crystal	symmetry	case	method	remark	result
beta-gallium oxide	#12	O vacancy, 3-fold O site, two of its bonds to octahedral Ga, q = +2, without phonon-carrier scattering, defect density 1e20 cm⁻³	r2SCAN + T-matrix and Boltzmann transport	this method missed its lab check on dopants that give free carriers; the defect's scattering is probably a little low; a lower structure may have been missed; this charge state may not be the stable one	average inverse relaxation time for phonon-defect scattering at 1.5 THz 20 ns⁻¹; average inverse relaxation time for phonon-defect scattering at 2 THz 200 ns⁻¹; average inverse relaxation time for phonon-defect scattering at 3 THz 110 ns⁻¹; average inverse relaxation time for phonon-defect scattering at 4 THz 130 ns⁻¹; average inverse relaxation time for phonon-defect scattering at 6 THz 140 ns⁻¹
a-In-Zn-O (cation ratio In:Zn = 2:1)	-	O atom (bonded to 2 In and 2 Zn; 2.68 Å from the defect) at interstitial H (charge -1; as H on metal; nearest metals Zn at 1.7 Å, In at 1.8 Å, Zn at 3.0 Å, In at 3.2 Å and In at 3.3 Å)	HSE06 on r2SCAN geometries	such values missed their lab check; a learned potential made the glass; usually not the lowest form at this charge	¹⁷O C_Q 2.69 MHz
NbSi2	P6222	Si vacancy	DFT-r2SCAN	not checked against measurements	ΔV_m (c axis) 2.2 Å^3; harmonic TST attempt frequency (Vineyard) for hops along c 8.7 THz; absolute value of the imaginary vibrational frequency at the transition state for the jump along the c axis 4.0 THz
the reaction SiBr2Cl2* → SiBrCl2* + Br* on Si-terminated TaSi2(10-12)	-	-	RPBE//rev-vdW-DF2	the reactant is unbound in this method, so this means little	transition-state energy relative to the adsorbed reactant 0.61 eV
Ag at an Ti site in a-Ti35Al15N50	-	mean across local environments, one per site	DFT-r2SCAN	a learned potential made the glass	Bader partial charge of silver 0.17 e; QTAIM atomic volume of Ag 18.0 Å^3; magnetic moment on Ag 0.0 μ_B; separation of the silver atom from its closest neighbor 2.24 Å
gas-phase dissociation GeCl2(NEt2) → GeCl2 + NEt2	-	-	B2GP-PLYP-D3(BJ)//ωB97X-D3(BJ)	not checked against measurements	BDE(0 K) 1.31 eV
transition state in the aqueous oxidation of the Ge-H bond of GeH(GeH3)2-H (a cluster model of germanium) by ClO⁻	-	3 further explicit waters, etchant at 1 mol/L, one-step oxidation; at this point: Ge-O forms, H-O forms, Ge-H breaks and O-Cl breaks	ωB97M-V/SMD//B3LYP-D4	-	Ge-H WBO (bond to leaving group) 0.65; IAO charge on the central Ge atom 0.16 e; net atomic charge of the leaving H from IAO population analysis 0.06 e; WBI(Ge–O, forming) 0.13
gas-phase dissociation BCl2(OiPr)⁺ → BCl(OiPr)⁺ + Cl	-	-	ωB97M-V//ωB97X-D3(BJ)	not checked against measurements	dissociation energy at 0 K 0.99 eV
aqueous Si-O scission with HF as the etching species (Si(OSiH3)(OH)2-OSiH3 cluster for SiO2)	-	3 additional explicit H₂O, etchant at 1 mol L⁻¹, associative reaction path	PBE0-D3(BJ)/SMD//B3LYP-D4	this method missed its lab check; in ωB97M-V/SMD it lies below a neighboring minimum, so is no barrier from that side	TS2 free energy referenced to the free reactants (H-transfer step, T = 25 °C) 43.8 kJ/mol
ZrO2 (polar orthorhombic, No. 29) doped with Ga on 3.12% of cation sites and F on 1.56% of anion sites	-	zero stress, single Zr31GaO63F SQS, homogeneous polarization switching via the tetragonal phase	DFT-r2SCAN	not checked against measurements	transition-state energy for polarization switching, relative to the initial polar state 34.4 meV per formula unit; end-point energy difference of the switching path (final minus initial) at fixed dopant arrangement 11.2 meV per formula unit; switched charge density along c divided by two (P_s) 47.6 μC/cm²
isolated neutral Tc–In diatomic system	-	lowest electronic state found, relative to the separated-atom limit	scalar-relativistic ωB97M-V	not checked against measurements	two-body interaction energy at 2.4 Å separation -0.840 eV
SiH4 adsorbed on bare Re(0001)	-	coverage 0.95 per nm², intact	RPBE	the same calculation in r2SCAN+rVV10 missed its lab check; partly dissociated, with a bond stretched by over 18%	ΔE_ads (negative means binding) -2.09 eV
bare W(100)	-	one impact of a neutral 8 eV He atom, incident along the normal, on a line that passes 1.41 Å from W at the top and 1.74 Å from W at the top, slab at 0 K, at the moment of the greatest force on the projectile	r2SCAN molecular dynamics	one trajectory, not a mean	projectile force F_proj 13.2 eV/Å; separation between the projectile and its nearest W neighbour 1.43 Å; depth z of the projectile (z = 0 at the topmost host atom, z > 0 below) 0.12 Å
bare Ru(0001)	-	reaction MoO2Cl2 → MoO2Cl* + Cl* at a full inhibitor layer of bis(dimethylamino)dimethylsilane (bound by SiMe2(NMe2)2 → SiC6H17N2* + ½ H2; 1.9 per nm²), less one molecule per cell,, 1.57 nm² cell	r2SCAN+rVV10	not checked against measurements	E(adsorbed products) − E(separated reactants) -4.36 eV
unsupported (010) thin film of brookite-phase TiO2 with 8 cation layers	-	indexed with a = 9.2 Å, b = 5.4 Å, c = 5.1 Å, no adsorbates	one-shot HSE06 on r2SCAN+rVV10 orbitals and geometries	this method missed its lab check; the k-mesh can miss a band edge	mean bulk-based ionization potential (IP) of the top and bottom surfaces 8.14 eV
(110) facet of MgF2	-	reaction Mg(acac)* + F* + Sn(acac)2(g) → Mg(acac)2* + SnF(acac)(g) at a top Mg atom (originally bonded to 5 F), in-plane supercell area: 1.58 nm2	RPBE//r2SCAN+rVV10	not checked against measurements; a state may be metastable	reaction energy of ligand uptake 0.77 eV
a 5-layer stack of WS2 in AbA CaC AbA BcB CaC stacking	-	sites lettered from the bottom, anions in capitals	r2SCAN+rVV10	not checked against measurements	interlayer adhesion energy per interface 22.31 meV/Å²
intermediate in the aqueous oxidation of the Si-Ge bond of Si(GeH3)(OH)2-GeH3 (a cluster model of SiGe) by peracetic acid with HF	-	3 further explicit waters, etchant at 1 mol/L, its parts already together, multistep oxidation; at this point: adduct	ωB97M-V/SMD//B3LYP-D4	-	Si-Ge WBO (bond to leaving group) 0.89; IAO charge on the central Si atom 1.15 e; net atomic charge of the leaving Ge from IAO population analysis 0.14 e
gaseous SiCl3(OSiMe3)⁻	-	doublet, anion of: trichloro(trimethylsiloxy)silane	ωB97X-D3(BJ)	-	most positive spin population of an individual chlorine atom from Hirshfeld analysis 0.19; Hirshfeld spin population on the trimethylsiloxo ligand 0.03
entrance-channel complex of the gas-phase MoO2Br2 + N2H4 → MoO2(NH2NH)Br + HBr protolysis	-	multiplicity = 1	PBE0-D3(BJ)//ωB97X-D3(BJ)	not checked against measurements	relative enthalpy at 298 K (vs. separated reactants) -81.5 kJ/mol
gaseous Hhfac	-	name: hexafluoroacetylacetone (enol)	ωB97X-D3(BJ)	-	shortest C–F bond length 1.328 Å; greatest internuclear distance among the carbon–fluorine bonds 1.340 Å; C-C bond length (min.) 1.360 Å; maximum carbon-carbon bond distance 1.550 Å; shortest C–O bond length 1.226 Å; greatest internuclear distance among the carbon–oxygen bonds 1.317 Å
hexagonal ZnO (P63mc) in which Ge substitutes for 1.39% of the Zn (dopant concentration 5.9×10²⁰ cm⁻³)	-	neutral dopants in a periodic supercell, undoped r2SCAN lattice parameters, without SOC	LAK on r2SCAN geometries	not checked against measurements	shift caused by doping in the lowest of the levels split from the top of the valence band -0.297 eV; spectral weight of the lowest VBM-derived level 16 %; doping-induced shift of the second-lowest VBM-derived level 0.043 eV; weight of the second-lowest split VBM level in the spectral function 77 %
[B(OH)4]⁻ + H2O2 → [B(OH)3(OOH)]⁻ + H2O (in water)	-	undissociated species, c = 1 mol/L, pure H2O as implicit solvent only	r2SCAN-D4/SMD//B3LYP-D4	checked against only a few measurements	free-energy change ΔG from reactants to products at 25 °C -16.8 kJ/mol
amorphous organosilicate dielectric (SiCOH) averaging 0.33 methyl groups per silicon atom (simulated as Si30C10O55H30)	-	reaction Si-O + H2 → Si-H + H-O of one molecule with one Si-O bond, site selected as typical, Si–O distance 1.61 Å, first shell of 4 O for the attacked Si and 2 Si for the leaving O, Si–O–Si = 132°	r2SCAN+rVV10	this method missed its lab check on reaction energies; the glass is a bond-switching model	energy change on reaction, starting from the free gas and the gas-free glass (negative when favoured) 1.57 eV